First-principles data

With r2SCAN, we obtain for a Ga atom (bonded to 4 O; 3.73 Å from the defect) at an O vacancy holding two H (charge +2; as one H on metal and a hydroxyl; the missing O was bonded to 2 In and 2 Ga; nearest metals Ga at 1.8 Å, In at 2.0 Å, Ga at 2.4 Å, In at 2.6 Å and In at 3.7 Å) in a-InGaZnO₄ (cooling rate 270 K/ps) (remark: not checked against measurements; a learned potential made the glass; without the cell's charged background, about 0.2 eV higher per unit of positive charge; with the core hole its sign may differ) an initial-state Ga 1s core-level binding energy shift relative to the Ga average in the defect-free film of 0.28 eV and a ΔE_B(Ga 1s, initial state) with respect to the same site in the defect-free cell of 0.12 eV.